Computed values

Compound & Symmetry & Case & Method & Remark & Result & observed \\
\hline
Cd4HgS4Se & Cm & - & M08-HX & - & computed largest Eg near the Fermi energy 3.654 eV; computed energy gap between occupied and unoccupied states 3.654 eV & - \\
Ni5Ga2Sb & I4/mmm, #139 & (100) surface plane, slab thickness = 3.7 Å & PBEsol & doubtful: the average over energy may be far from the value at the Fermi level itself, and can even change the other way & N(E) within ~0.2 eV of EF 0.606 states/eV per atom & - \\
Ti2Ru4PtAl3 & R3m, #160 & (11-20) surface plane, slab thickness = 4.3 Å & PBEsol & - & γ_surf 2.54 J m-2 & - \\
SrZnB2O5 & C2, #5 & neutral Ar at an interstitial site (Ar_i), 27-atom supercell, elemental reference states & r²SCAN & - & formation energy E_f 2.93 eV & - \\
Sc3Te2Se2 & C2/m, #12 & (001) surface plane, slab thickness = 13.6 Å & HSE06 & - & electron work function 4.20 eV & - \\
InAl2NP2 & Imm2, #44 & - & SevenNet-0 (machine-learned potential) & without LO-TO splitting & maximum zone-center phonon frequency (no LO-TO splitting) 561 cm^-1 & - \\
La2Pt4ZnGa3 & P-4m2, #115 & neutral Pt-on-Ga antisite (PtGa) (5-fold site), 30-atom supercell, elemental reference states & PBEsol & - & formation energy E_f 0.53 eV & - \\
monoclinic K2SrCd2O4 & C2/m & Rb incorporated on the K sublattice, 1 in 6 & PBEsol & - & energy of substitution 0.15 eV & - \\
Mg3HfPd4 & P4/mmm, #123 & neutral Hf-site vacancy (VHf), 32-atom supercell, elemental reference states & r²SCAN+rVV10 & doubtful: it includes the strain energy of another functional's geometry & formation energy E_f 2.24 eV & - \\
LaRhNiSnSb & Cmme & Ge substituting for Sb, 1 in 6 & MACE-MPA-0 (machine-learned potential) & - & energy of substitution 0.05 eV & - \\
Ga3AlN2As2 & P3m1, #156 & Si substitutional on As (SiAs) (next to 1 Al and 3 Ga), 1 out of 8 & PET-OMat-S (machine-learned potential) & - & energy of substitution 0.90 eV & - \\
Hf6Si2P & P-62m, #189 & - & HSE06 & doubtful: it includes the strain energy of another functional's geometry & formation energy per atom -0.87 eV per atom & - \\
Au3Zn5Cu3 & Cm & - & r²SCAN & - & formation energy per atom -0.16 eV per atom & - \\
La4CuO7 & C2/m, #12 & Hf substitutional on La (HfLa) (8-fold site), 1 out of 12 & PBEsol & - & N(E) within ~0.4 eV of EF 0.096 states/eV per atom & - \\
cobalt orthogermanate & Fd-3m, #227 & - & r²SCAN & - & length of lattice vector a 8.273 Å & a = 8.322 Å (spinel) \\
CoFe3PtNi3 & Cm & - & HISS & - & N(E) within ~0.4 eV of EF 0.269 states/eV per atom; spin polarisation near the Fermi level -31.52 %; highest spin magnetic moment among all atomic sites 3.371 Bohr magnetons & - \\